Crystal; Space group; Case; Theory; Surface energy [J/m2]
HfTi5N6(100) surface; C2/m, #12; 4.5 Å thick film; PBEsol; 3.12